Simulation summary

Calculations on an interstitial O2 molecule in a-GaZnO with Ga:Zn = 1:1 (charge -2, as a peroxide ion, with O bonded to Ga at 2.01 Å, Zn at 2.14 Å, and O bonded to Zn at 1.97 Å, Ga at 1.98 Å) with r²SCAN (remark: a learned potential made the glass) yield a O-O bond length of 1.476 Å, a highest harmonic wavenumber of the defect's atoms, with the host held of 898 cm-1 and a mean Bader charge of that O of -0.71 e.